When F hopping between interstitial positions in cobalt metal in Fm-3m, cubic (ferromagnetic phase, highest saddle-point configuration of the 3D diffusion pathway, 7 Co in the first shell of F) is calculated with RPBE, the lower vibrational energy ħω of F perpendicular to the migration path (host atoms fixed) is 52 meV and the upper local-mode energy ħω_⊥ of fluorine transverse to the path (frozen host) is 52 meV.

We ran DFT-r2SCAN on F at an interstitial site in titanium monosilicide in Pnma, orthorhombic (F at its preferred site, with 4 Ti and 4 Si in its coordination shell) and found that its lowest of the three local vibrational mode energies of F (host atoms fixed) is 44 meV, its second-lowest of the three local vibrational mode energies of F (host atoms fixed) is 45 meV and its highest vibrational mode energy ħω of F (host atoms fixed) is 49 meV.

We ran DFT-r2SCAN on F hopping between interstitial positions in nickel monosilicide in Pnma, orthorhombic (on the way F takes a site of Si and pushes that atom out, at the highest saddle for diffusion in three dimensions, F next to 2 Si and 2 Ni) and found that its lower vibrational energy ħω of F perpendicular to the migration path (host atoms fixed) is 28 meV and its upper local-mode energy ħω_⊥ of fluorine transverse to the path (frozen host) is 42 meV.

When F hopping between interstitial positions in platinum in Fm-3m, cubic (at the highest-energy saddle point for 3D diffusion, F coordinated by 4 Pt) is calculated with DFT-r2SCAN (remark: run without spin, though r2SCAN would give the crystal moments), the lower vibrational energy ħω of F perpendicular to the migration path (host atoms fixed) is 31 meV and the upper local-mode energy ħω_⊥ of fluorine transverse to the path (frozen host) is 75 meV.

When F hopping between interstitial positions in wolfram in Pm-3n, cubic (at the highest-energy saddle point for 3D diffusion, F coordinated by 5 W) is calculated with DFT-r2SCAN, the lower vibrational energy ħω of F perpendicular to the migration path (host atoms fixed) is 64 meV and the upper local-mode energy ħω_⊥ of fluorine transverse to the path (frozen host) is 75 meV.

We ran DFT-r2SCAN on F migration by the interstitial mechanism in RhAl in Pm-3m (at the highest saddle for diffusion in three dimensions, F next to 3 Al and 2 Rh) and found that its lower vibrational energy ħω of F perpendicular to the migration path (host atoms fixed) is 54 meV and its upper local-mode energy ħω_⊥ of fluorine transverse to the path (frozen host) is 66 meV.

We ran DFT-r2SCAN on F hopping between interstitial positions in tantalum heminitride in P-31m, trigonal (highest saddle point for diffusion in the (001) plane, F coordinated by 4 Ta and 2 N) and found that its lower vibrational energy ħω of F perpendicular to the migration path (host atoms fixed) is 26 meV and its upper local-mode energy ħω_⊥ of fluorine transverse to the path (frozen host) is 63 meV.

We ran DFT-r2SCAN on F at an interstitial site in titanium disilicide in Fddd, orthorhombic (additional low-lying site, F located 1.14 Å from the nearest unrelaxed Si position and adjacent to 2 Si and 1 Ti, host Si relaxed away from the lattice sites) and found that its lowest of the three local vibrational mode energies of F (host atoms fixed) is 25 meV, its second-lowest of the three local vibrational mode energies of F (host atoms fixed) is 36 meV and its highest vibrational mode energy ħω of F (host atoms fixed) is 44 meV.

We ran DFT-r2SCAN on F at an interstitial site in ruthenium monosilicide in Pm-3m, cubic (most favorable site, F coordination: 1 Si, host Si off-lattice) and found that its lowest of the three local vibrational mode energies of F (host atoms fixed) is 37 meV, its second-lowest of the three local vibrational mode energies of F (host atoms fixed) is 37 meV and its highest vibrational mode energy ħω of F (host atoms fixed) is 89 meV.

When the bound F–vacancy pair, with the vacancy on the Ti site, in titanium(III) nitride in Fm-3m, cubic (F adjacent to 3 Ti and 4 N) is calculated with DFT-r2SCAN, the lowest of the three local vibrational mode energies of F (host atoms fixed) is 37 meV, the second-lowest of the three local vibrational mode energies of F (host atoms fixed) is 62 meV and the highest vibrational mode energy ħω of F (host atoms fixed) is 62 meV.